DFT results

crystal, space group, method, result
Ga2Te5, Cmc21, r2SCAN+rVV10, stiffness coefficient c11 68.8 GPa; stiffness coefficient c12 16.2 GPa; stiffness coefficient c13 10.0 GPa; stiffness coefficient c22 32.6 GPa; stiffness coefficient c23 8.4 GPa; stiffness coefficient c33 28.2 GPa
Sr2RhInN, P4/mmm, r2SCAN meta-GGA, N 2p orbital occupancy per atom 4.2; occupied N 2p band center relative to the Fermi level -4.24 eV
C15H15FN4O4, P-1, r2SCAN+rVV10 shifted to the HSE06 gap, index of refraction at 589 nm along a principal axis tilted 11° from b 1.49; refractive index at 26° from [001] at a wavelength of 589 nm 1.88; 589 nm refractive index along an indicatrix axis inclined at 55° to a 1.93
La2MgZn2, Cmmm, r2SCAN meta-GGA, stiffness coefficient c11 70.9 GPa; stiffness coefficient c12 40.4 GPa; stiffness coefficient c13 35.1 GPa; stiffness coefficient c22 54.0 GPa; stiffness coefficient c23 31.7 GPa; stiffness coefficient c33 35.6 GPa
La5Sb3Br, P63/mcm, r2SCAN+rVV10, lightness in the CIE L*a*b* color space 61; CIELAB a* -1; b* (CIELAB color) -9; chroma in the CIE L*a*b* colour space 9
MgZrZn, I4mm, r2SCAN meta-GGA, Zr 4d partial density of states at the Fermi level per eV per Zr atom 1.18; Zn 3d partial density of states at the Fermi level per eV per Zn atom 0.013
LaAcInN3, P21/m, r2SCAN meta-GGA, calculated VBM–CBM gap 1.24 eV
SrPtBi, I41md, r2SCAN+rVV10, absorptive part of the interband relative permittivity at 3 eV 10; absorptive part of the interband relative permittivity at 5 eV 5.5